First-principles data

r2SCAN gives the Al_Y defect in cubic yttrium sesquioxide (Ia-3, no. 206) (charge +2, C2 symmetry, local vibrational mode: the highest of 2, mainly a stretch of O-Al) (remark: may lie within the host's longitudinal optical band) a KE(O)/KE(mode) for O at 1.82 Å from defect Al (higher ratio of 2 such atoms) of 0.56, a fraction of the mode's kinetic energy localized on the defect's Al atom of 0.18 and a fractional contribution to the mode's kinetic energy from the smaller contributor of 2 oxygen atoms 1.82 Å from the defect's aluminum of 0.04.
LDA gives polar orthorhombic (Pca21) ZrO2 with uncompensated vacancies on 1.56% of the O sites (clamped to the polar phase's (111) plane at -2% biaxial strain, in its own lowest orientation, Zr32O63 cell) (remark: not checked against measurements) a shortest edge length of the pseudo-cubic unit cell of 4.982 Å, an intermediate pseudocubic lattice constant of 4.986 Å and a longest pseudocubic lattice constant of 5.165 Å.
harmonic transition-state theory on r²SCAN+rVV10//rev-vdW-DF2 gives the reaction tmm* → CH2CCH2* + CH2* on Al-terminated NiAl(100) (tmm: trimethylenemethane) (remark: the same calculation in rev-vdW-DF2 missed its lab check on barriers) a log10 of the forward rate constant in s⁻¹ at 200 °C of -9.0, a log10 of the forward rate constant in s⁻¹ at 300 °C of -5.1, a log10 of the forward rate constant in s⁻¹ at 400 °C of -2.3 and a 300 °C reverse rate constant per site at unit coverages, log10(k/s⁻¹) of -4.0.
PBEsol on HSE06 geometries predicts that the Mg_Al–Zn_Al complex in alpha-aluminum(III) oxide (charge -1, spin 1/2, about C1 symmetry, nucleus: O with 3 Al at 1.83 to 1.96 Å and 1 Zn at 2.12 Å, 2.52 Å from the atom with the most spin) (remark: HSE06, which gave the structure, may spread the hole too far) has an isotropic ¹⁷O hyperfine constant A_iso of -6.69 MHz, an electron–nuclear dipolar coupling constant T for ¹⁷O (A∥ = A_iso + 2T) of -14.5 MHz, an eQV_zz/h at the ¹⁷O nucleus of 1.47 MHz and a Voronoi spin population of the atom of 0.090 electrons.
r²SCAN ΔSCF on r²SCAN+rVV10 geometries gives a surface Zn atom (bonded to 3 O, and to F of the adsorbate; 0.1 Å above the adsorbate-free surface's top heavy atom; Zn-O 1.93 to 2.06 Å, Zn-adsorbate F 1.86 Å; one of 2 alike) beside reacted NF3 (split into FN (on O) and 2 × F (on Zn)) on pristine (10-10)-oriented slab of wurtzite-phase ZnO (surface concentration Γ = 0.75 nm⁻²) (remark: its lab check passed, but had no case like this; other products may be lower) a ΔE_B(Zn 2p3/2) relative to the substrate line of 0.21 eV, a Zn 2p3/2 CLS in the initial-state approximation, relative to the substrate peak of -0.08 eV and a final-state term of ΔE_B(Zn 2p3/2) relative to the substrate peak of 0.29 eV.
HSE06 on r²SCAN geometries gives an O atom (bonded to 2 Ga and 2 Zn; 2.69 Å from the defect) at an O vacancy holding one H (charge -1; as H on metal; the missing O was bonded to 1 In, 1 Ga and 2 Zn; nearest metals Zn at 1.5 Å, Ga at 1.7 Å, Zn at 2.0 Å, In at 2.6 Å and Ga at 3.5 Å) in amorphous phase of In-Ga-Zn-O with 1:3:6 cation stoichiometry (remark: such values missed their lab check; a learned potential made the glass; metals trap two of the electrons, and in HSE06 such forms are almost never as stable as charge +1; the sign means little, as η is near 1) a nuclear quadrupole coupling constant C_Q of ¹⁷O of 2.65 MHz.
HSE06 predicts that the Au_C defect in C (carbon) (Fd-3m, no. 227) (charge +2, spin 1/2, about C3v symmetry, nucleus: C with 3 C at 1.48 to 1.51 Å and 1 Au at 1.90 Å, 3.16 Å from the atom with the most spin, mean of 3 alike) has a ¹³C hyperfine tensor eigenvalue with the smallest absolute value of -1.66 MHz, a principal ¹³C hyperfine coupling constant of intermediate magnitude of -2.01 MHz, a principal ¹³C hyperfine coupling constant of largest magnitude of 13.8 MHz and a core-polarization contribution to the ¹³C isotropic hyperfine coupling constant of -5.51 MHz.
LAK on r²SCAN geometries gives an O atom (bonded to 2 Ga and 1 Zn; to 2 Ga without the defect; 2.87 Å from the defect) at an O vacancy with one H 4.8 Å away (charge -1; as H on metal; the missing O was bonded to 1 In and 2 Zn; the metals nearest to the vacant site are In at 1.4 Å, Zn at 2.0 Å, Zn at 2.5 Å, Zn at 3.1 Å and Zn at 3.3 Å) in amorphous phase of In-Ga-Zn-O with 1:1:2 cation stoichiometry (remark: such values missed their lab check; a learned potential made the glass; metals trap two of the electrons, and in HSE06 such forms are almost never as stable as charge +1) a nuclear quadrupole coupling constant C_Q of ¹⁷O of 4.76 MHz.
r2SCAN predicts that an O atom (bonded to 1 In, 1 Ga and 2 Zn; 3.25 Å from the defect) at an O vacancy holding one H (charge -1; as H on metal; the missing O was bonded to 1 In, 1 Ga and 1 Zn; nearest metals Zn at 1.7 Å, Ga at 1.9 Å, In at 2.6 Å, Ga at 3.0 Å and Ga at 3.4 Å) in amorphous phase of In-Ga-Zn-O with 1:2:1 cation stoichiometry (remark: not checked against measurements; a learned potential made the glass; it may ionize in a larger cell; metals trap two of the electrons, and in HSE06 such forms are almost never as stable as charge +1; without the cell's charged background, about 0.2 eV higher per unit of positive charge; with the core hole its sign may differ) has an initial-state chemical shift of the O 1s binding energy from its mean in the defect-free film of 0.09 eV and an initial-state O 1s core-level binding energy shift relative to the same atom in the defect-free structure of -0.04 eV.
r2SCAN predicts that an O atom (bonded to 3 In and 1 Zn; to 2 In and 2 Zn without the defect; 3.41 Å from the defect) at interstitial H (charge -1; as a hydroxyl; nearest metals Zn at 2.3 Å, Zn at 2.6 Å, In at 2.7 Å, In at 2.7 Å and In at 3.0 Å) in amorphous In-Zn oxide (In:Zn = 5:1) (remark: such values missed their lab check; a learned potential made the glass; it may ionize in a larger cell; metals trap two of the electrons, and in HSE06 such forms are almost never as stable as charge +1; includes a lasting rearrangement of the glass) has a nuclear quadrupole coupling constant C_Q of ¹⁷O of 3.54 MHz and a η (EFG) of 0.43.
transition-state theory with Eckart tunneling on PBE0-D3(BJ)//ωB97X-D3(BJ) gives the gas-phase protolysis Ti(N(CH3)2)2Cl2 + HCl → Ti(N(CH3)2)Cl3 + HN(CH3)2 (remark: the same calculation in ωB97M-V missed its lab check on rates; overstated, as the saddle lies below the reactants) a log10 rate constant (cm3 molecule-1 s-1, 100 °C, high-P limit) of -10.8, a log10 rate constant (cm3 molecule-1 s-1, 200 °C, high-P limit) of -11.3, a log10 rate constant (cm3 molecule-1 s-1, 300 °C, high-P limit) of -11.7 and a log10 rate constant (cm3 molecule-1 s-1, 400 °C, high-P limit) of -11.9.
r2SCAN gives hydrogen interstitial near the heterointerface of an amorphous ZrO2 film on amorphous Al2O3 (0.3 Å inside a-Al2O3 from interface 2, coordinated by 1 O (q = +1) or 2 Zr (q = -1)) (remark: one site in one model; the H stays a proton, with its electrons on the stack's own atoms; its depth differs with its charge; the same calculation in HSE06 missed its lab check) a U_eff (q = 0) of -3.40 eV.
LAK with a full core hole on r²SCAN geometries predicts that an O atom (neighbours Zn at 1.94 Å (which has 4 O), Zn at 2.00 Å (4 O), Zn at 2.09 Å (5 O), In at 2.17 Å (5 O)) in a-InZnO (In:Zn = 1:5) (defect-free quenched configuration #2, spectral broadening 1 eV, measured ZnO peak used as the energy calibration standard) (remark: not checked against measurements; a learned potential made the glass) has an absolute height of the 1st of 4 peaks in the oxygen K-edge absorption spectrum of 0.85 Mb, a σ_peak (O K-edge, 2nd of 4 peaks) of 0.74 Mb, a photoabsorption cross-section σ at the 3rd of 4 O K-edge peaks of 0.61 Mb and a peak absorption cross section σ_peak at the oxygen K edge (4th peak out of 4) of 0.48 Mb.
HISS gives Hg on Ge's site in rutile GeO2 (P42/mnm) (net spin 0 μB at charge +2 and 1 μB at charge +1) a mass-weighted atomic displacement between the relaxed +2 and +1 charge states of 1.19 amu^½ Å and a largest shift in atomic position between the relaxed +2 and +1 charge states of 0.13 Å.
binary-encounter-Bethe (BEB) theory on Hartree-Fock orbitals with an ωB97M-V threshold predicts that gaseous SiClBr3 (name: tribromochlorosilane) (remark: this method missed its lab check) has a maximum total electron ionization cross section σ_max of 16.5 Å².
PBEsol on HSE06 geometries predicts that the Ni_Ti defect in anatase (titanium(IV) oxide) (charge -2, spin 1, about D2d symmetry, nucleus: Ti with 6 O at 1.86 to 2.03 Å, 2.99 Å from the atom with the most spin, mean of 4 alike) (remark: not checked against measurements) has a ⁴⁷Ti quadrupolar coupling constant of -8.50 MHz.
DD-r²SCAN gives the Sr_Ga defect in β-gallium sesquioxide (at the Ga site with 6 O neighbors (average distance 2.00 Å), spin moment 2 μB in the +1 charge state and 1 μB in the 0 charge state, with the 0 charge state in a metastable structure) (remark: the same atoms are lower as another defect; such values missed their lab check) a spectral width of the emission at T = 0 K (e⁻ capture, initial q = +1) of 0.58 eV.
PBEsol predicts that rock salt GaN with Li on 12.5% of the cation sites and P on 12.5% of the cation sites (stress-free, one quasi-random Ga36Li6P6N48 cell) (remark: not checked against measurements) has a lattice constant a of 4.200 Å.
r²SCAN+rVV10//rev-vdW-DF2 predicts that CH2CHCH_ads → CHCHCH_ads + H_ads on silicon-terminated Mo5Si3(110) (remark: the same calculation in rev-vdW-DF2 missed its lab check) has an E_TS − E_IS, with the adsorbed reactant as initial state of 0.93 eV.
optB88-vdW//rev-vdW-DF2 gives the reaction N2* → 2 N* on Sc/Si-terminated ScSi(010) (axes c < a < b) (remark: not checked against measurements) an energy change of the surface reaction, each species adsorbed on its own of -1.19 eV.
LAK on r²SCAN geometries gives an O atom (bonded to 1 In and 2 Ga; 3.19 Å from the defect) at an O vacancy (charge +2; the missing O was bonded to 1 In and 2 Ga; nearest metals In at 2.2 Å, Ga at 2.4 Å, Ga at 2.8 Å, Ga at 2.9 Å and Zn at 3.0 Å) in amorphous phase of In-Ga-Zn-O with 1:3:2 cation stoichiometry (remark: such values missed their lab check; a learned potential made the glass) a nuclear quadrupole coupling constant C_Q of ¹⁷O of 3.58 MHz.
HSE06 gives B on C's site next to Ge on Si's site in 4H-SiC (P63mc) (in its lowest form at each charge) (remark: the spin is unsure; not checked against measurements) a variation in defect formation energy with Fermi level at the top of the valence band, charge state +1, isotropic volume change of -1.5% of 160 meV, a variation in defect formation energy with Fermi level at the top of the valence band, charge state +1, isotropic volume change of +1.5% of -158 meV, a formation energy at -2% (001) biaxial strain relative to the unstrained crystal, charge state +1, Fermi level at the valence band maximum of 278 meV, an E_form(ε = -1%) − E_form(ε = 0), uniaxial σ ∥ [100], q = +1, E_F = E_V, lowest-energy orientation of 102 meV and an E_form(ε = +1%) − E_form(ε = 0), uniaxial σ ∥ [100], q = +1, E_F = E_V, lowest-energy orientation of -20 meV.
PBEsol on HSE06 geometries predicts that the Au_Al defect in wurtzite aluminium nitride (P6_3mc, no. 186) (charge +1, spin 3/2, about C3v symmetry, nucleus: Al with 4 N at 1.87 to 1.89 Å, 3.17 Å from the atom with the most spin, mean of 6 alike) has a Voronoi spin population of the atom of 0.010 electrons.
r²SCAN+rVV10 with HSE06 band edges gives interstitial Pt in rhombohedral Bi2Se3 (R-3m) (remark: a lower state may be missing; a further charge may be stable; this method missed its lab check) a lowest thermodynamically stable charge state of 0.00 e.